Computed values

1. reduced-density amorphous InGaZnO4 (ρ = 4.75 g cm⁻³), O atom (bonded to 1 In, 2 Ga and 1 Zn; to 1 In and 2 Ga without the defect; 2.88 Å from the defect) at an O vacancy holding one H (charge +1; as H on metal; the missing O was bonded to 1 In and 2 Ga; nearest metals In at 2.0 Å, Ga at 2.7 Å, Ga at 2.9 Å, Zn at 3.2 Å and Zn at 3.3 Å): r²SCAN (remark: not checked against measurements; a learned potential made the glass; includes a lasting rearrangement of the glass; without the cell's charged background, about 0.2 eV higher per unit of positive charge; with the core hole its sign may differ) O 1s binding energy shift in the initial-state approximation, relative to the O mean in the pristine film 0.62 eV, O 1s binding energy shift in the initial-state approximation, relative to the same atom without the defect 0.11 eV
2. GaMe adsorbed on α-cristobalite SiO2(101) with 4.9 single silanols per nm², coverage 0.61 × 10¹⁴ cm⁻², molecular state: r2SCAN+rVV10 (remark: at best metastable, as a reacted form is lower in r2SCAN+rVV10) shortest Ga(adsorbate)-O(surface) bond length 2.48 Å, maximum change in Ga–C bond length upon adsorption 0.009 Å, maximum change in C–H bond length upon adsorption 0.002 Å
3. diamond cubic silicon, nearest-neighbor Bi(Si)–V(Si) pair, μ_tot(q = +1) = 2 μB, μ_tot(q = 0) = 1 μB: HISS (remark: the spin is unsure; may be a broken-symmetry spin state; from an extrapolated curve; such barriers missed their lab check, and real ones can be far lower) height of the crossing point above the initial-state minimum in the configuration coordinate diagram, hole capture at q = 0 0.08 eV
4. interstitial H2 in amorphous In-Ga-O (In:Ga = 2:1): HISS (remark: a learned potential made the glass; not checked against measurements) σ of the lowest single-step Ea over void-adjacent sites (H2 → M–H + O–H, q = 0) 0.26 eV, σ of the lowest single-hop migration energy Em of H2 over void-adjacent sites (q = 0) 0.43 eV
5. BH2OC(CH3)(CHC(CH3)(O))* → BH2* + acac* on Ru(10-11), acac: acetylacetonate: r2SCAN+rVV10//rev-vdW-DF2 (remark: not checked against measurements) reaction energy at infinite separation of the adsorbed species -0.53 eV
6. monoclinic HfO2 (P21/c), 0% biaxial strain relative to the polar phase's (001) plane, lowest-energy orientation for this phase: RPA@r2SCAN on r2SCAN+rVV10 geometries (remark: not checked against measurements) relative energy (polar Pca2_1 film = 0) -38.0 meV per formula unit
7. reaction MoO(acac)2(OH)* → MoO2(acac)2* + H* on Mo(110), acac: acetylacetonate: harmonic transition-state theory on RPBE//rev-vdW-DF2 (remark: the program warned about an electronic state; a lower minimum than the products' lies just after the saddle) lg(k_rev/s⁻¹) at 300 °C, site-normalised, unit coverages -7.7